Computed values

compound & space group & system & theory & remark & result \\
\hline
Al3N4Y & Cm & Ni interstitial (Ni_i) & r2SCAN with HSE06 band edges & further charges may be stable & unpaired electrons (charge +3) 1; unpaired electrons (charge +2) 2; unpaired electrons (charge +1) 1; unpaired electrons (charge 0) 0.00 \\
Cu2Gd2In (110) surface & P4/mbm & a half layer of In termination above Gd & DFT-r2SCAN & - & work function 3.74 eV \\
Bi2FeTb6 (10-10) surface & P-62m & Tb termination above Bi and Tb & r2SCAN+rVV10 & 4f moments left out & moment within spheres of topmost atoms (Fe) 2.58 μB \\
In2IrO6 & P42/mnm & (100) surface, ending in O over 2 O & DFT-r2SCAN & - & moment within spheres of topmost atoms (Ir) 0.21 μB \\
Cd8Ge4Sr3 (101) surface & I4/mmm & a half layer of Sr termination above Cd and Cd & DFT-r2SCAN & - & surface energy 0.81 J/m² \\
bixbyite O3Y2 & - & diffusion of the Al_Y-V_Y complex, charge state -3 & DFT-r2SCAN & this method missed its lab check & migration barrier (in all three dimensions) 2.20 eV \\
MgB12C2 & Imma & (010) surface, ending in half a plane of Mg over BC & DFT-r2SCAN & - & outer atoms move out from slab middle (Mg) -0.18 Å \\
Cd3S4Zn & P-43m & Li atom occupying a Zn lattice site (LiZn) & r2SCAN with HSE06 band edges & - & emission width at 300 K (electron capture at charge 0) 0.46 eV \\
LaCrO4 & P21/c & neutral O vacancy, site 4e at 0.34 0.61 0.01, O-rich & r2SCAN+U & - & formation energy 2.61 eV \\
P3YZn3 & P6_3/mmc & Y/Zn site exchange, charge: 0 & DFT-r2SCAN & ends as another defect, in which an exchanged atom lies far from the site that it was given & energy to exchange two nearby atoms 2.06 eV \\
CaIn2F8 & C2/m & interstitial In & r2SCAN with HSE06 band edges & further charges may be stable & transition level above valence band (+3/+1) 4.50 eV; transition level below conduction band (+3/+1) 2.40 eV \\
marcasite-type FeSe2 (010) surface & Pnnm & Se termination above Fe & DFT-r2SCAN & - & empty surface states below conduction bottom 0.63 eV; tensile surface stress averaged over directions 0.6 N/m \\
zinc-blende GaAs & F-43m & Cu on Ga's site next to interstitial H & DFT-r2SCAN & - & transition level above valence band (0/-1) 0.12 eV \\
MnPt5 (110) surface & C2/m & a half layer of Pt termination above Pt, Pt, Pt and Pt & DFT-r2SCAN & - & work function 5.33 eV \\
P2SSe3Y6 (11-2) surface & C2/m & P2SSe3Y6 termination above P2SSe3Y6 & DFT-r2SCAN & - & surface energy 0.72 J/m² \\
L21 AlCo2Ti & - & neutral vacancy on the Co sublattice (VCo), Co-rich & DFT-r2SCAN & - & formation energy 1.51 eV \\
ferroelectric LiTaO3 & R3c & Ti on Li's site & r2SCAN with HSE06 band edges & - & unpaired electrons (charge +3) 0.00; unpaired electrons (charge +2) 1; unpaired electrons (charge 0) 3; unpaired electrons (charge -1) 0.00 \\
Ca2O6PtRh (001) surface & C2/m & O termination above Rh & DFT-r2SCAN & - & work function 5.74 eV \\
CuGe4O12Tb2 (111) surface & P-1 & GeO termination above O & DFT-r2SCAN & 4f levels left out & filled surface states above valence top 0.31 eV; tensile surface stress averaged over directions 0.2 N/m \\
LiSbYb & Pnma & dilute Al dopant & DFT-r2SCAN & it replaces Sb; with a chemical potential of -3.17 eV for the replaced atom & heat of solution from its element -0.47 eV \\
Y2Ir3Al & R-3m & (10-11) surface, ending in half a plane of Ir over Y & DFT-r2SCAN & - & outer atoms move out from slab middle (Ir) -0.18 Å \\
MgP2 & P4_32_12 & O atom occupying a P lattice site (OP), site 8b at 0.2 0.72 0.44 & DFT-HSE06 & - & transition level above valence band (+1/0) 1.15 eV; transition level below conduction band (+1/0) 1.00 eV; transition level above valence band (0/-1) 1.32 eV; transition level below conduction band (0/-1) 0.83 eV \\
Pr4Ga2O9 & P21/c & Ga on Pr's site, site 4e at 0.17 0.62 0.57 & r2SCAN with HSE06 band edges & - & unpaired electrons outside 4f shells (charge +3) 1; unpaired electrons outside 4f shells (charge +2) 0.00; unpaired electrons outside 4f shells (charge 0) 0.00; unpaired electrons outside 4f shells (charge -2) 0.00 \\
monoclinic HfO2 & P21/c & W on Hf's site next to Zr on Hf's site & DFT-HSE06 & shallow levels aren't counted & highest stable charge 2 e \\
CdMg2S2Se (100) surface & Cmc2_1 & MgS termination above MgS, from the bulk band edges & DFT-HSE06 & - & electron affinity 3.50 eV \\
Ga2GeMgN4 & I-42m & vacancy on the Ga sublattice (VGa) & DFT-HSE06 & - & transition level above valence band (-2/-3) 2.62 eV; transition level below conduction band (-2/-3) 0.81 eV \\
Bi2Cu2O2STe (100) surface & P4mm & BiCuOTe termination above BiCuOS, from the bulk band edges & DFT-r2SCAN & - & electron affinity 3.88 eV \\
wurtzite-derived GeMgN2 & - & Ge self-interstitial (Ge_i), in the growth that favours it most & r2SCAN with HSE06 band edges & - & formation energy with Fermi level at valence band top (charge -2) 15.34 eV \\
Mn3O5 & P-1 & - & DFT-r2SCAN & - & volume 10.1 Å³ per atom \\
Ba2N3V & Cmce & Ni atom occupying a vanadium lattice site (Ni_V) & DFT-HSE06 & - & transition level above valence band (+2/+1) 0.39 eV; transition level below conduction band (+2/+1) 2.01 eV; transition level above valence band (+1/0) 1.47 eV; transition level below conduction band (+1/0) 0.93 eV; transition level above valence band (0/-1) 1.58 eV; transition level below conduction band (0/-1) 0.82 eV \\
Ca2Al2O5 & Ima2 & Mg on Al's site, site 4a at 0 0 0.49 & r2SCAN with HSE06 band edges & further charges may be stable & unpaired electrons (charge 0) 1; unpaired electrons (charge -1) 0.00 \\
In2Te3 & I41md & interstitial H & r2SCAN+rVV10 with HSE06 band edges & - & transition level above valence band (+1/-1) 1.04 eV; transition level below conduction band (+1/-1) 0.87 eV \\